reaction Ir(MeCp)(chd)(g) + 12 NH3(g) → Ir(s) + 12 HCN(g) + 39/2 H2(g), chd: 1,3-cyclohexadiene by RPBE//rev-vdW-DF2 (remark: this method missed its lab check, putting depositions too far uphill) -> electronic energy of reaction 23.39 eV, ΔG at 200 °C with each gas at 1 bar 6.92 eV, ΔG at 300 °C with each gas at 1 bar 4.43 eV, ΔG at 400 °C with each gas at 1 bar 1.89 eV
beta-Ga2O3, pair made of a Hf-on-Ga substitution and H at an interstitial site, charge 0, at a 6-fold site of Ga, Cs symmetry, local vibrational mode: the 2nd highest of 3 by RPBE at r2SCAN's lattice -> harmonic vibrational frequency (80-site supercell, single k-point) 1305 cm^-1
LuNi4P2 (P42/mnm), r2SCAN-optimized geometry by r2SCAN with spin–orbit coupling + Boltzmann transport with a constant mean free path (remark: the same calculation in r2SCAN missed its lab check) -> normal Hall coefficient at 295 K (low field along a, negative for n-type conduction) 1.33 ×10⁻¹⁰ m³/C, R_H (ordinary, B → 0, B ∥ c, T = 295 K, negative if electron-like) 5.82 ×10⁻¹⁰ m³/C, ordinary R_H at 295 K (low-field limit, directional average, negative if electron-like) 2.83 ×10⁻¹⁰ m³/C
gas-phase dissociative ionization e⁻ + SiMe3(vinyl) → SiMe3 + C2H3⁺ + 2 e⁻ by ωB97M-V//ωB97X-D3(BJ) (remark: not checked against measurements) -> 0 K thermochemical threshold energy 12.82 eV
polar orthorhombic (Pca21) Hf0.5Zr0.5O2 with Ce on 12.5% of the cation sites, (111) film at 0% biaxial strain, one quasi-random Hf14Zr14Ce4O64 cell, single domain, axis 1 the long one and 3 along the polarization as counted from fluorite by r2SCAN+rVV10 (remark: not checked against measurements) -> piezoelectric modulus d33,f of a laterally clamped film along the surface normal -2.51 pm/V
Mg and Ta co-doped wurtzite GaN (8.33% and 4.17% of cation sites, respectively), zero pressure, one Ga42Mg4Ta2N48 SQS by r2SCAN meta-GGA (remark: the same calculation in r2SCAN+rVV10 missed its lab check) -> electronic dielectric constant in the basal plane 5.43, electronic contribution-only relative permittivity ε_∞,33, 3 ∥ c 5.61
amorphous InGaZnO4 with a low mass density of 5.53 g cm⁻³, In atom (bonded to 6 O at 2.05 to 2.42 Å), pristine, quenched model 8 by HSE06 on r2SCAN geometries (remark: such values missed their lab check, which had only other elements; a learned potential made the glass) -> nuclear quadrupole interaction constant C_Q(¹¹⁵In) -215 MHz
interstitial Rh in amorphous Ti38B25N37, optimized from starting points in the largest free-volume pockets, avg. over sites by r2SCAN meta-GGA (remark: a learned potential made the glass) -> net Bader charge on Rh in the relaxed resting position -0.35 e, atomic volume of Rh at its relaxed site from Bader analysis 16.4 Å3, local moment on the Rh atom at its resting site 0.0 Bohr magnetons, first-neighbour distance of the Rh atom at its local energy minimum 2.07 Å
amorphous In-Ga-Zn oxide (In:Ga:Zn = 2:3:1), O atom (neighbours Ga at 1.93 Å (which has 3 O), Zn at 1.97 Å (4 O), Ga at 2.05 Å (5 O), In at 2.25 Å (5 O); 2.41 Å from the defect) at an O vacancy holding one H (charge 0; as H on metal; the missing O was bonded to 1 In and 2 Ga; nearest metals Ga at 1.8 Å, Ga at 1.9 Å, In at 2.2 Å, Ga at 3.5 Å and Ga at 3.8 Å) by r2SCAN meta-GGA (remark: not checked against measurements; a learned potential made the glass; this form is never the stable one in HSE06) -> A_iso(¹⁷O) -49.8 MHz, ¹⁷O hyperfine principal value (smallest in magnitude) -42.0 MHz, intermediate-magnitude principal component of the oxygen-17 hyperfine interaction -42.1 MHz, ¹⁷O hyperfine tensor eigenvalue of greatest magnitude -65.2 MHz
amorphous AlN, reaction Al-N + NH3 → Al-NH2 + H-N of one molecule with one Al-N bond, mean over 2 typical bonds by PBE0-D3(BJ) on r2SCAN+rVV10 geometries (remark: barely checked against measurements; a learned potential made the glass; probably about 0.2 eV too low, to judge by coupled cluster on molecules; the search is unsure in glasses with a metal; many such bonds gave no path; the molecule may have easier ways to react; at some sites the attacked bond doesn't fully break; at some sites it includes a lasting rearrangement of the glass) -> ΔE‡ (relative to the separated gas molecule and glass) 3.24 eV
m-HfO2, pair made of a N-on-O substitution and H at an interstitial site, charge +2, at a 3-fold site of O, C1 symmetry, local vibrational mode: the 3rd highest of 3, mainly a stretch of O-N by r2SCAN meta-GGA -> fraction of the mode's kinetic energy localized on the defect's N atom 0.49, fraction of the mode's kinetic energy on one O atom 1.49 Å from the defect N atom 0.37, fraction of the mode's kinetic energy localized on the defect's H atom 0.11
alpha-quartz SiO2 (P3221), Cu on Si's site, net spin 3 μB at charge 0 and 2 μB at charge -1 by r2SCAN meta-GGA (remark: such values missed their lab check) -> emission linewidth at 0 K for electron capture by the 0 charge state 0.55 eV, full width at half maximum of the emission band at 0 K for hole capture at charge -1 0.52 eV
amorphous oxide with a metal composition of In:Ga:Zn = 4:2:3, O atom (bonded to 2 In and 1 Zn; 3.95 Å from the defect) at an O vacancy holding one H (charge +1; as H on metal; the missing O was bonded to 1 In, 1 Ga and 2 Zn; nearest metals Ga at 1.7 Å, Zn at 2.1 Å, In at 2.5 Å, Zn at 2.8 Å and Zn at 3.5 Å) by HSE06 on r2SCAN geometries (remark: such values missed their lab check; a learned potential made the glass) -> ¹⁷O NMR quadrupolar coupling parameter C_Q 5.61 MHz
Ru(0001) (clean surface), C atom (bonded to 3 H and C) of intact adsorbed BuSH, surface coverage 0.99 nm⁻² by PBEsol ΔSCF on r2SCAN+rVV10 geometries (remark: not checked against measurements; at best metastable, as a reacted form is lower; the hole is probably overscreened in this small cell) -> core-level C 1s binding-energy shift (relative to C bonded to 3 H and C in gaseous BuSH, after adding the adsorbate-free surface's work function) -0.83 eV
gas-phase reaction WMe6 + H2O → WMe5(OH) + CH4 by transition-state theory on ωB97M(2)//PBE0-D3(BJ) (remark: not checked against measurements; the barrier from the reactants' complex may be much higher) -> lg(k′/s⁻¹) at 200 °C and 100 Pa coreactant partial pressure, pseudo-first-order -2.9, lg(k′/s⁻¹) at 300 °C and 100 Pa coreactant partial pressure, pseudo-first-order -2.0, lg(k′/s⁻¹) at 400 °C and 100 Pa coreactant partial pressure, pseudo-first-order -1.4
the aqueous reaction H3PO4 + Y(OH)2(OSi(OH)3)(H2O) → Y(OH)2(OP(O)(OH)2)(H2O) + Si(OH)4, undissociated molecules at 1 mol/L in pure water, no explicit solvent by ωB97M-V/SMD//B3LYP-D4 (remark: checked against only a few measurements) -> change in Gibbs energy on reaction at 25 °C -52.4 kJ/mol, reaction electronic energy -53.7 kJ/mol
SrO-terminated tetragonal SrTiO3(001), hydroxylated with 3.3 two-Sr-bridging OH and 3.3 lattice OH per nm², with NH3 adsorbed, undissociated, 0.83 molecules/nm² by rev-vdW-DF2//r2SCAN+rVV10 (remark: not checked against measurements; the real surface's reconstruction is left out; the surface is metastable, as it has a lower form) -> E_ads (negative for stable adsorption) -0.59 eV
gas-phase dissociative ionization e⁻ + MoCp2(NH2) → MoCp2 + NH2⁺ + 2 e⁻ by B2GP-PLYP-D3(BJ)//ωB97X-D3(BJ) (remark: not checked against measurements) -> 0 K thermochemical threshold energy 13.54 eV
gaseous triethylborane (BEt3), C atom (bonded to 3 H and C; one of 3 alike), one molecule in free space by HSE06 ΔSCF on r2SCAN+rVV10 geometries -> C 1s core ionization energy (vacuum-level reference, calibrated using one measured peak) 290.34 eV, C 1s BE shift from C with 4 bonded H neighbors in CH4 vapor -0.50 eV
TiO2 in the rutile structure with Hf occupying 1 of the Ti sites in 8 formula units, single-domain (110) film, +2% epitaxial strain, C2/m phase, parent rutile axes a ≤ b, T = 0 K, fixed strain by r2SCAN+rVV10 with PBEsol's Born charges and ε∞ (remark: this method missed its lab check; functionals disagree on whether it's polar; for one orientation of the dopants; its symmetry isn't settled; undoped rutile TiO2 comes out much too soft) -> minimum eigenvalue of the total (electronic + ionic) dielectric tensor 108, second-largest eigenvalue of the total (electronic + ionic) dielectric tensor 600, static dielectric constant ε_s (largest principal component) 4330
Ce-doped polar orthorhombic ZrO2 (Pca2₁) with Ce on 6.25% of cation sites, (111) epitaxial film, +3% biaxial strain, alloy modeled by one Zr30Ce2O64 SQS, polarization reversal of 32 formula units along the lowest path found without constraints by HSE06 on r2SCAN+rVV10 geometries (remark: not checked against measurements; its saddle is one of uniform reversal) -> switching barrier E_b 0.1 meV per formula unit
Ge(110), with one H on each top Ge atom, etch step (*Ge)(*GeH)2GeF + HCl(g) → (*Ge)(*GeH)GeClF + *GeH2 (HCl breaking the Ge-Ge chain bond), 1.36 nm² cell by rev-vdW-DF2//r2SCAN+rVV10 (remark: r2SCAN+rVV10 missed its lab check on barriers) -> E(TS) − E(adsorbed reactants) 1.79 eV, transition-state energy relative to the separated reactants 1.47 eV, reverse activation energy 1.11 eV
gaseous GeCl(NH2)3⁺, doublet, cation of: triaminochlorogermane by ωB97X-D3(BJ) -> distance between the germanium and chlorine atoms 2.089 Å, minimum center–ligand bond length r(Ge–N) 1.778 Å, longest Ge(center)–N(ligand) distance 1.846 Å, narrowest Cl–Ge–N angle 108 deg, widest angle at germanium between Ge–Cl and Ge–N bonds 125 deg, smallest nitrogen–germanium–nitrogen angle 89 deg
near-interface carbon interstitial in SiO2/4H-SiC(1-100), 0.1 Å into the amorphous SiO2 from interface 1, bonded to 1 C + 1 O + 1 Si at charge +2, bonded to 1 C + 3 Si at charge -2 by r2SCAN meta-GGA (remark: one site in one model; includes a wider rearrangement of the stack; the same calculation in HSE06 missed its lab check) -> effective correlation energy U for defect charge q = +1 0.15 eV, effective correlation energy U for defect charge q = 0 1.88 eV, effective correlation energy U for defect charge q = -1 0.59 eV
TiSi2 (Fddd), Al-on-Si substitution, rich limits from the elemental reference phases or the onset of spontaneous vacancy formation, neglecting secondary compound phases by RPBE on r2SCAN geometries (remark: not checked against measurements) -> dissolution energy of Al from bulk Al (Ti-rich) -0.41 eV, dissolution energy of Al from bulk Al (Si-rich) 0.37 eV
reaction AlF2(NH2)(g) + e⁻ → AlF2(g) + NH2⁺(g) + 2e⁻ by r2SCAN-D4//ωB97X-D3(BJ) (remark: not checked against measurements) -> 0 K thermochemical threshold energy 15.43 eV
gaseous CuCp(CO)⁺, doublet, cation of: carbonyl(cyclopentadienyl)copper by ωB97X-D3(BJ) -> ZPVE 2.409 eV
pseudomorphic Os overlayer on Hf(0001), θ = 3 ML by r2SCAN+rVV10 (remark: the slab's magnetism may be an artefact) -> WF 4.76 eV, shortest adlayer–Hf(substrate) interatomic distance, first adlayer 2.75 Å, layer-resolved Hirshfeld spin moment per atom of the top layer, absolute value 0.00 Bohr magnetons, d-band center (ε_d) of the topmost layer relative to E_F -1.51 eV
an isolated pair of neutral Ca and Tl atoms, lowest electronic state found, positive if the Tl end is positive by scalar-relativistic r2SCAN -> dipole moment μ at an interatomic distance of 0.3 Å 2.83 D, dipole moment μ at an interatomic distance of 0.35 Å 3.04 D, dipole moment μ at an interatomic distance of 0.4 Å 0.82 D, dipole moment μ at an interatomic distance of 0.45 Å -1.75 D, dipole moment μ at an interatomic distance of 0.5 Å -2.24 D, dipole moment μ at an interatomic distance of 0.6 Å -4.01 D
gas-phase reaction HF + cyclo[NHSiH2NHSiH2] → NH2SiH2NHSiH2F, second reactant: a molecular model of a silazane ring of two Si; surface modeled: silicon nitride by ωB97M-V//ωB97X-D3(BJ) (remark: not checked against measurements; a structure keeps a stray imaginary mode) -> ΔH of reaction at 298 K -179.3 kJ/mol, free enthalpy of reaction Δ_rG at 100 °C and 1 bar -138.8 kJ/mol, free enthalpy of reaction Δ_rG at 200 °C and 1 bar -127.4 kJ/mol, free enthalpy of reaction Δ_rG at 300 °C and 1 bar -115.8 kJ/mol, free enthalpy of reaction Δ_rG at 400 °C and 1 bar -104.3 kJ/mol
ZB GaAs, Ga-on-As antisite, charge -1, spin 1/2, about C3v symmetry, nucleus: Ga with 1 Ga at 2.39 Å and 3 As at 2.46 to 2.50 Å, 2.39 Å from the atom with the most spin, mean of 3 alike by PBEsol on HSE06 geometries -> atomic spin population (Voronoi partitioning) 0.021 electrons
wurtzite Al0.83Sc0.17N with Gd on 2.08% of the cation sites, stress-free, one quasi-random Al39Sc8GdN48 cell by r2SCAN+rVV10 -> density 3.495 g/cm3, effective polar phonon frequency perpendicular to c 632 cm^-1, effective polar phonon frequency along the c axis 548 cm^-1